First-principles data

a free-standing (-111) film of 5 cation layers cut from monoclinic (P21/c) ZrO2, with 4 × (O replaced by NH) on each face per 44 Å² cell
functional: r2SCAN+rVV10
remark: not checked against measurements
mean bond length of N bound to 4 cations (at the surface): 2.14 Å
mean Bader charge of N bound to 4 cations (at the surface): -1.69 e
mean bond length of NH bound to 3 cations (at the surface): 2.27 Å
mean Bader charge of NH bound to 3 cations (at the surface): -1.25 e
mean bond length of NH2 bound to 2 cations (at the surface): 2.33 Å
mean Bader charge of NH2 bound to 2 cations (at the surface): -0.65 e